Simulation summary

HISS gives Tc on Hf's site in monoclinic HfO2 (P21/c) (net spin 1 μB at charge -4 and 0 μB at charge -5) (remark: one charge is never the lowest (negative U); such values missed their lab check) a vertical optical transition energy for electron ionization at q = -5 of 1.56 eV.

hybrid DFT (HSE06) predicts that a N-site vacancy in β-silicon nitride (No. 176) (on the N site with 3 Si neighbours at a mean 1.74 Å, net spin 0 μB at charge -1 and 1 μB at charge -2, in a metastable form at charge -2) (remark: such energies were too low in their lab check) has a vertical optical transition energy for electron ionization at q = -2 of 1.59 eV and a photon energy of vertical emission on hole capture at charge -2, if radiative of 4.18 eV.